1. HfZrO4 (Pc), Sr on Hf's site next to interstitial H, polar orthorhombic phase, Hf and Zr in alternate (001) planes, charge 0, spin 1/2, about C1 symmetry: DD-PBE0 on HSE06 geometries (remark: this charge is never the stable one) N↑ − N↓ summed over all H atoms 0.00 electrons, N↑ − N↓ summed over all Hf atoms -0.02 electrons, N↑ − N↓ summed over all O atoms 1.00 electrons, N↑ − N↓ summed over all Sr atoms 0.02 electrons, N↑ − N↓ summed over all Zr atoms -0.01 electrons